{"compound": "Ag₃CuTeS", "space_group": "P2₁, monoclinic", "method": "r²SCAN", "ε_∞ (r2SCAN)": 14.96}
{"compound": "Ba₂Sr₃Si₇", "space_group": "P6̄2m, hexagonal", "system": "(112̄1)-oriented surface", "method": "r²SCAN", "surface energy per unit area [J/m^2]": 0.64}
{"compound": "Al₂HfN₃", "space_group": "Cmc2₁, orthorhombic", "method": "r²SCAN", "net magnetic moment μ [μB per atom]": 0.00}
{"compound": "HfAlC", "space_group": "P6₃/mmc, hexagonal", "method": "r²SCAN", "mass density [g/cm3]": 8.49, "ΔE vs. competing phases [meV/atom]": 150, "cohesive energy [eV atom⁻¹]": 6.45, "density of states at the Fermi level [per eV per atom]": 0.25}